formula, space group, theory, remark, magnetic moment [μB per atom], experimental value
ScBC, "Cmcm, no. 63", r2SCAN+rVV10, -, 0.00, -
A15 Mo3Sn, Pm-3n, PBEsol, -, 0.00, -
C4N6, "Cmce, no. 64", r²SCAN, -, 0.00, -
Mg32C15P, "Im-3m, no. 229", r2SCANh, -, 0.00, -
NbNdO4, "C2/c, no. 15", r²SCAN, 4f moments left out, 0.00, -
Zr4YN4, "C2/m, no. 12", r²SCAN, -, 0.00, -
AgNa15Rb8Sb8Se32, "I-4, no. 82", HSEsol, -, 0.00, -
GaAgTe2, "P-4m2, no. 115", r2SCAN+rVV10, -, 0.00, -
Cu2AgAsTe4, "I-42m, no. 121", r2SCAN+rVV10, -, 0.00, -
Li24PtNb7O32, R3m, r²SCAN, the magnetic order is undecided, 0.02, -
CoFe, "Fd-3m, no. 227", r²SCAN, -, 2.34, "CoFe (CuZn type, Pm-3m): saturation moment per atom 2.35 μB (0 K, ordered state)"
Nd5Sb3, P63/mcm, r²SCAN, 4f moments left out; the magnetic order is undecided, 0.12, -
Hf8BN7, "Fm-3m, no. 225", r²SCAN, -, 0.00, -
Nb2ThCaO8, "C2, no. 5", r²SCAN, -, 0.00, -
Mg7PbSb8F40, "P1, no. 1", r²SCAN, -, 0.00, -
Mo4GaTe4Se4, "F-43m, no. 216", r2SCAN+rVV10, the magnetic order is undecided, 0.08, -
Ir4Tm5Si10, "P4/mbm, no. 127", r²SCAN, 4f moments left out, 0.00, -
CdLaCsSe3, "Cmcm, no. 63", r2SCAN+rVV10, -, 0.00, -
cubic BAs, F-43m, r²SCAN, -, 0.00, -
ReHf15O32, "P1, no. 1", r²SCAN, the magnetic order is undecided, 0.02, -
Ce2AuO2, I4/mmm, r²SCAN, the magnetic order is undecided, 0.42, -
CTe8S7O32, "P1, no. 1", HSE06, -, 0.00, -
Ti8CN4, "P-4m2, no. 115", r²SCAN, -, 0.00, -
Ti18BC15, "C2/m, no. 12", r²SCAN, -, 0.00, -
MgV2O4, I41/a, r2SCAN+U, -, 0.00, -
HgAg2GeTeSe3, "P1, no. 1", r²SCAN, -, 0.00, -
Ga5Pd, "I4/mcm, no. 140", PBEsol, -, 0.00, -
VAl7Cu8O16, "R-3m, no. 166", B3LYP, -, 0.00, -
NaNi2In9, P6/mmm, r2SCAN+rVV10, -, 0.00, -
Bi2Y3Te, "Immm, no. 71", r2SCAN+rVV10, -, 0.00, -
Cr4OsGaC2, P-6m2, PBEsol, -, 0.00, -
CrLiGeO4, "P4322, no. 95", r2SCAN+U+rVV10, -, 0.00, -